Computed values

Al1 Ir1 Si1 (Aea2, #41), temperature: 300, carriers: holes, doping: 19
functional: r2SCAN
effective polar optical phonon energy ħω_po: 42 meV
longitudinal elastic modulus (AMSET input): 343 GPa

La3Sc2Ga3O12 (Ia-3d)
functional: r2SCANh
enthalpy of formation: -3.26 eV per atom

Y2O2Te (I4/mmm)
functional: r2SCAN
electronic contribution to the dielectric constant from r2SCAN: 6.30

O1 Si3 Y1 (P$\bar{3}$m1, #164)
functional: r2SCAN+rVV10
shear modulus μ: 69 GPa
Young modulus: 170 GPa